Computed values

[r²SCAN] L12 UPb3 (111) surface, 10.9 Å thick layer (remark: not the ground state): magnetic moment = 0.72 μ_B/atom
[WC] MgMnF4 in C2/c, monoclinic: magnetic moment = 0.83 μ_B/atom
[GGA-PBEsol] CoAg2Al2 (11-20) surface in R3m, rhombohedral, 4.2 Å thick layer: magnetic moment = 0.27 μ_B/atom
[r²SCAN] HCoOCl in P63mc, (11-20) surface, 6.6 Å film: magnetic moment = 0.75 μ_B/atom
[LDA] MgYCo4 in F-43m: magnetic moment = 0.74 μ_B/atom
[HSE06+D3(BJ)] MnFeS2 in P-4m2, tetragonal, sheet, 4 layers thick: magnetic moment = 1.75 μ_B/atom
[r²SCAN] GdCuCd in P-62m, (10-10) surface, 19.2 Å film: magnetic moment = 2.64 μ_B/atom
[LDA+U] MnZnF4 (010) surface in P21/c, monoclinic, 4.8 Å thick layer (remark: not the ground state): magnetic moment = 0.83 μ_B/atom
[BLYP] Pt4NiGa in Cmmm, orthorhombic: magnetic moment = 0.14 μ_B/atom
[GGA-PBEsol] LaCo2P2 in P4/nmm, tetragonal: magnetic moment = 0.11 μ_B/atom [experiment: LaCo2P2 (I4/mmm): saturation moment per atom = 0.16 μB]
[r²SCAN] Co5Sb4 in I4/m: magnetic moment = 0.61 μ_B/atom
[GGA-PBEsol] Ti2WCo3Ge3 (010) surface in Amm2, orthorhombic, 10.5 Å thick layer: magnetic moment = 0.15 μ_B/atom
[MS-B86bl] WFePt2 in I4/mmm, tetragonal: magnetic moment = 0.55 μ_B/atom
[r2SCAN+rVV10] gamma-LiFeO2 (001) surface, 6.1 Å thick layer: magnetic moment = 1.22 μ_B/atom
[r²SCAN] CrTiSiN in R3m, rhombohedral: magnetic moment = 0.58 μ_B/atom
[GGA-PBEsol] Fe2CoNi5 in Cmmm, orthorhombic: magnetic moment = 1.27 μ_B/atom
[r²SCAN] CsGdSe2 in R-3m, rhombohedral: magnetic moment = 1.75 μ_B/atom
[GGA-PBEsol] FeCoAl2 in Fm-3m, (110) surface, 8.0 Å film: magnetic moment = 0.35 μ_B/atom
[vdW-DF-cx] MnCu2Zn6 (010) surface in C2/m, monoclinic, 3.8 Å thick layer (remark: not the ground state): magnetic moment = 0.40 μ_B/atom
[GGA-PBEsol] Co3NiCu3 in R3m, (11-20) surface, 3.7 Å film: magnetic moment = 0.89 μ_B/atom
[HISS] Ca2Cu3, (10-10) film, about 11 Å thick, with europium in place of the outermost calcium: magnetic moment = 0.99 μ_B/atom
[LDA] U2PtC2 in I4/mmm, (110) surface, 4.9 Å film: magnetic moment = 0.68 μ_B/atom
[HSE] FeIr2Rh in Pmm2, (110) surface, 6.5 Å film (remark: not the ground state): magnetic moment = 1.03 μ_B/atom
[HISS] Fe3GaAl2 in P4/mmm, tetragonal: magnetic moment = 0.89 μ_B/atom